First-principles data

At the r²SCAN level, potassium sulfite (K2SO3) (space group P-3m1) shows a crystal density of 2.47 g/cm³, an energy relative to competing phases of 86 meV atom⁻¹ and an atomisation energy per atom of 4.06 eV atom⁻¹.
According to r²SCAN, Na2S3Zr (space group C2/m) has a crystal density of 3.09 g/cm³, an energy relative to competing phases of -65 meV atom⁻¹ and an atomisation energy per atom of 4.50 eV atom⁻¹.
At the r²SCAN level, Al3Co14Pr2 (space group R-3m) shows a crystal density of 7.67 g/cm³, an energy relative to competing phases of 123 meV atom⁻¹ and a N(E_F) of 0.98 per eV per atom.
At the r2SCAN+U level, ferrous pyrophosphate (Fe2P2O7) (space group P-1) shows a crystal density of 3.85 g/cm³ and an energy relative to competing phases of -16 meV atom⁻¹.
At the r²SCAN level, Ba3O8Ti3 (space group Cmcm) shows a crystal density of 5.64 g/cm³, an energy relative to competing phases of 14 meV atom⁻¹, an atomisation energy per atom of 6.30 eV atom⁻¹ and a N(E_F) of 0.23 per eV per atom.
At the r2SCAN+rVV10 level, aluminum oxyfluoride (AlOF) (space group Pnma) shows a crystal density of 3.37 g/cm³, an energy relative to competing phases of 44 meV atom⁻¹ and an atomisation energy per atom of 6.06 eV atom⁻¹.
According to r²SCAN, Y2Ni4AlSi3 (space group P-4m2) has a crystal density of 5.81 g/cm³, an energy relative to competing phases of -11 meV atom⁻¹, an atomisation energy per atom of 5.27 eV atom⁻¹ and a N(E_F) of 0.54 per eV per atom.
According to r²SCAN, Au2La2Pd15 (space group R-3m) has a crystal density of 11.42 g/cm³, an energy relative to competing phases of 24 meV atom⁻¹, an atomisation energy per atom of 4.39 eV atom⁻¹ and a N(E_F) of 1.04 per eV per atom.